DFT results

With rev-vdW-DF2, we obtain for the band of the symmetric Si-C stretch of CH3 bonded to Si (mixed with the symmetric Si-O stretch of O bonded to two Si; one mode per cell) at the reacting site before the step O-SiMe3* + Si2Cl6 → O-Si(SiCl3)Cl2* + SiMe3Cl (earlier: SiMe3(NMe2) binds at O-H and loses NMe2 as HNMe2; SiCl3 = trichlorosilyl) on Q³ α-cristobalite SiO$_{2}$(101) surface (4.9 SiOH nm⁻²) (1.6 nm² supercell) (remark: not checked against measurements; less sure, as it couples to atoms that were held) an infrared intensity per cell for polarization perpendicular to the surface of 4.5 km/mol.
With HSE06-D3//r²SCAN+rVV10, we obtain for XeF2 adsorbed on amorphous HfO2 with 6.7 F per nm² (coverage 0.84 per nm², intact) (remark: not checked against measurements; one small patch, and a learned potential made the glass; the surface is metastable, as it has a lower form; at best metastable, as a reacted form is lower in r2SCAN+rVV10) an adsorption energy E$_{ads}$ (negative = exothermic) of -1.06 eV.
With DFT-r2SCAN, we obtain for F on C's site next to vanadium (V, which isn't a vacancy) on Si's site in 4H-SiC [P63mc] (in its lowest form at each charge) (remark: not checked against measurements) an algebraically smallest eigenvalue of P$_{ij}$, the elastic dipole tensor, in the 0 charge state (positive if the crystal expands) of -1.1 eV, an intermediate eigenvalue of the elastic dipole tensor in charge state 0 (positive for lattice expansion) of 11.2 eV and a largest principal value of the elastic dipole tensor in charge state 0 (positive for lattice expansion) of 29.0 eV.
Calculations on Ru(CH$_{2}$CHCHCH$_{2}$)(CO)$_{3}$* → Ru(CO)$_{3}$* + CH$_{2}$CHCHCH$_{2}$* on CO-precovered Ru(0001) (7.5 CO/nm²) (1.59 nm² surface supercell) with rev-vdW-DF2 (remark: this method missed its lab check on clean surfaces' barriers; the saddle has no imaginary mode on a rigid slab; it binds differently on the clean surface) yield a TS energy shift, covered minus clean surface, gas-referenced of 2.18 eV.